Calculated properties

Compound & Symmetry & Case & Theory & Remark & Result \\
\hline
La6WO12 & R-3 & - & GW (G0W0 from r²SCAN) & - & theoretical smallest direct gap 5.036 eV \\
monoclinic AuGaOS & P2$_{1}$/c, no. 14 & - & mBJ & - & onset of strong absorption (10 per μm) 3.690 eV; reflectance at 589 nm 16.13 %; refractive index at 589 nm 2.342; extinction coefficient at 589 nm 0.000; refractive index at 193 nm 2.017; extinction coefficient at 193 nm 1.455 \\
monoclinic C$_{2}$I$_{4}$O$_{2}$Pt$_{2}$ & C2/c, no. 15 & under 4 GPa & r²SCAN+D3(BJ) & - & longest distance from I to its first shell of neighbours 2.643 Å; change in volume -18.77 % \\
rhombohedral Lu$_{3}$O & R-3c, no. 167 & - & r2SCAN & - & density of states within about 0.2 eV of the Fermi level 0.901 states/eV per atom \\
tetragonal Mn$_{6}$SiGeC$_{2}$ & I-42m, no. 121 & - & HSE06 & doubtful: it relaxed to a cell whose proportions differ from the given one's by over 8% & volume 14.1 Å³/atom \\
cubic RuNiPtTi & F-43m, no. 216 & - & PBEsol & - & volume 13.7 Å³/atom \\
L21 Co$_{2}$FeGe & - & - & LDA & - & volume 10.9 Å³/atom \\
orthorhombic MoReTe$_{4}$ & Pmmn, no. 59 & - & vdW-DF-cx & - & density of states within about 0.4 eV of the Fermi level 0.391 states/eV per atom \\